PBE+SOC gives the (001) surface of rock-salt LaAs [Fm-3m] (6.2 Å film) a DOS near EF (about ±0.2 eV) of 0.054 states/eV per atom.
GGA-PBEsol gives a (10-10)-oriented HfTa2C3 surface [P-3m1, No. 164] (d_slab = 8.3 Å) a DOS near EF (about ±0.2 eV) of 0.359 states/eV per atom.
GGA-PBEsol gives a (0001)-oriented 4H-gold surface [P6_3/mmc, No. 194] (d_slab = 7.2 Å) (remark: doubtful) a DOS near EF (about ±0.2 eV) of 0.315 states/eV per atom.
LDA gives the (001) surface of C54 TiSi2 [Fddd] (10.6 Å film) a DOS near EF (about ±0.2 eV) of 0.564 states/eV per atom.
GGA-PBE gives the (100) surface of NbNi3 [Pmmn] (8.5 Å film) a DOS near EF (about ±0.2 eV) of 0.745 states/eV per atom.
PW91 predicts that a (001)-oriented W4GaS8 surface [F-43m, No. 216] (d_slab = 9.8 Å) has a DOS near EF (about ±0.2 eV) of 0.360 states/eV per atom.
WC gives CoSBr [Pmmn] a DOS near EF (about ±0.2 eV) of 0.331 states/eV per atom.
PBE+D3(BJ) gives a sheet of Pt2STe [R3m] (2 layers) a DOS near EF (about ±0.2 eV) of 0.523 states/eV per atom.
GGA-PBEsol predicts that the (110) surface of Heusler FeCo2Ge [Fm-3m] (4.0 Å film) has a DOS near EF (about ±0.2 eV) of 0.882 states/eV per atom, a DOS spin polarization near EF of -43.19 % and a maximum site-projected spin moment of 2.830 Bohr magnetons.
GGA-PBEsol gives a (11-20)-oriented MnCo surface [P-6m2, No. 187] (d_slab = 8.5 Å) (remark: doubtful) a DOS near EF (about ±0.2 eV) of 1.938 states/eV per atom.
GGA-PBEsol predicts that a (010)-oriented TaAl surface [Cmmm, No. 65] (d_slab = 19.0 Å) has a DOS near EF (about ±0.2 eV) of 0.551 states/eV per atom.
r²SCAN gives L12 PtNi3 [Pm-3m] a DOS near EF (about ±0.2 eV) of 1.247 states/eV per atom, a DOS spin polarization near EF of -75.48 % and a maximum site-projected spin moment of 0.930 Bohr magnetons.
r²SCAN predicts that a (100)-oriented HfNi2Si2 surface [I4/mmm, No. 139] (d_slab = 5.6 Å) has a DOS near EF (about ±0.2 eV) of 0.681 states/eV per atom.
GGA-PBE predicts that the (11-20) surface of Co2AsI [P-6m2] (10.8 Å film) has a DOS near EF (about ±0.2 eV) of 1.017 states/eV per atom.
GGA-PBE predicts that a (110)-oriented LaIrP surface [I4_1md, No. 109] (d_slab = 5.8 Å) has a DOS near EF (about ±0.2 eV) of 0.478 states/eV per atom.
WC gives the (110) surface of Cu [Fm-3m] (7.5 Å film) a DOS near EF (about ±0.2 eV) of 0.324 states/eV per atom.